| Formula | Theory | Remark | Result |
|---|---|---|---|
| single W adatom on the Cu(111) surface whose outermost layer is one-quarter Cr | PBEsol | not checked against measurements; a lower route may have been missed; functionals disagree on its spin; the added element's arrangement is assumed | adatom migration barrier for hopping in the most favourable direction 1.228 eV |
| a single Mo adatom on Ag(111) under 3% of biaxial compression | r2SCAN+rVV10 | not checked against measurements | adatom migration barrier for hopping in the most favourable direction 0.023 eV |
| isolated Ni adatom on graphene under 1.5% biaxial tensile strain | rev-vdW-DF2 | the same calculation in r2SCAN+rVV10 missed its lab check on barriers | adatom migration barrier for hopping in the most favourable direction 0.231 eV |
| a single Ti adatom on bare NiAl(110) | r2SCAN+rVV10 | this method missed its lab check on barriers | adatom migration barrier for hopping in the most favourable direction 0.386 eV; activation energy for adatom hopping in the second easiest direction 0.656 eV |
| lone Au atom adsorbed on Ru(0001) with both in-plane lattice constants expanded by 3% | RPBE | not checked against measurements | adatom migration barrier for hopping in the most favourable direction 0.097 eV |
| Zr_1 on Rh(111) | r2SCAN+rVV10 | this method missed its lab check on barriers; the slab's magnetism may be an artefact | adatom migration barrier for hopping in the most favourable direction 0.299 eV |
| lone Mn atom adsorbed on Pt(111) with both in-plane lattice constants expanded by 3% | r2SCAN+rVV10 | not checked against measurements; the slab's magnetism may be an artefact | adatom migration barrier for hopping in the most favourable direction 0.153 eV |
| F_1 on Al(110) | RPBE | the same calculation in r2SCAN+rVV10 missed its lab check on barriers | adatom migration barrier for hopping in the most favourable direction 0.284 eV; activation energy for adatom hopping in the second easiest direction 0.552 eV |